DFT results

With RPBE//rev-vdW-DF2, we obtain for the reaction Mo((CH3)3CN)2(N(CH3)2)2* → Mo((CH3)3CN)2(CH3NCH2)(N(CH3)2)* + H* on Mo(110) precovered with 1.1 (CH3)3CN per nm² (1.75 nm² cell) an energy of the transition state relative to the gas-phase reactant of 0.94 eV and an energy of the transition state less that on the clean surface, both relative to the gas of 0.89 eV.

Calculations on the reaction Ir(EtCp)(cod)* → Ir(cod)* + (EtCp)* on Ir(111) precovered with 5.0 O per nm² (1.61 nm² cell, cod: 1,5-cyclooctadiene) with rev-vdW-DF2 (remark: this method missed its lab check on clean surfaces' barriers; any barrier to entering the layer is left out; the saddle is mainly another motion than the bond's breaking) yield an energy of the transition state relative to the gas-phase reactant of -0.41 eV.

With RPBE//rev-vdW-DF2, we obtain for HCOOH* → HCOO* + H* on EtCp-precovered Ru(0001) (1.9 EtCp/nm²) (in-plane cell area 1.59 nm²) (remark: any barrier to entering the layer is left out) an energy of the transition state relative to the gas-phase reactant of 0.32 eV.

Calculations on the reaction Rh(acac)3* → Rh(acac)2* + acac* on Rh(111) precovered with 3.8 NH per nm² (1.57 nm² cell, acac: acetylacetonate) with rev-vdW-DF2 (remark: this method missed its lab check on clean surfaces' barriers; any barrier to entering the layer is left out; only an estimate, as no saddle converged) yield an energy of the transition state relative to the gas-phase reactant of -0.18 eV.

With optB88-vdW//rev-vdW-DF2, we obtain for the reaction Ni(iPr-amd)2* → Ni(CH3CH(CH2)NC(CH3)NCH(CH3)CH3)(iPr-amd)* + H* on Al/Ni-terminated NiAl(110) precovered with 12.2 Al per nm² (1.64 nm² cell, iPr-amd: N,N'-diisopropylacetamidinate) (remark: the same calculation in rev-vdW-DF2 missed its lab check on clean surfaces' barriers; the surface itself rearranges) an energy of the transition state relative to the gas-phase reactant of -2.55 eV.

With RPBE//rev-vdW-DF2, we obtain for the surface reaction SiCl<sub>3</sub>N(CH<sub>3</sub>)<sub>2</sub>(a) → N(CH<sub>3</sub>)<sub>2</sub>(a) + SiCl<sub>3</sub>(a) over Si-terminated PtSi(011) (axes b < a < c) an energy of the transition state relative to the gas-phase reactant of 1.22 eV.